## Zr2AgCuSi4 in P-4m2, No. 115
DFT (PBEsol) results
lattice parameter a: 3.719 Å
c-axis lattice parameter: 9.156 Å

## ordered WS1.75Te0.25 in Cm, No. 8, atomically thin sheet, thickness of 2 layers
PET-MAD-S 1.6+D3(BJ) (machine-learned potential) results
cleaving energy: 0.46 J m⁻²

## fluorite-type CoSi2 in Fm-3m, (111) surface, 18.3 Å film
DFT-LDA results
surface formation energy: 1.80 J m⁻²

## fcc Pt
r2SCAN+SOC results
remark: doubtful
density of states within about 0.4 eV of the Fermi energy: 1.324 states/eV per atom

## (110)-oriented NiRu surface in P4/mmm, No. 123, 5.4 Å thin film
vdW-DF-cx results
remark: doubtful: it includes the strain energy of another functional's geometry
surface formation energy: 3.11 J m⁻²

## Mg3ZnSe2S2 in P4/mmm, No. 123
SevenNet-l3i5 (machine-learned potential) results
volume per atom: 19.1 Å³/atom

## SrPbTi2O6 in P4/mmm, No. 123
DFT (PBE) results
lattice parameter a: 3.950 Å
c-axis lattice parameter: 7.908 Å
calculated density: 6.547 g/cm³
average distance from each atom to its closest neighbor: 2.134 Å
mean bond length at the Sr site for 12-fold coordination: 2.774 Å

## SnPbSi4C5Ge in Cm, No. 8
PBE+D3(BJ) results
calculated band gap: 0.00 eV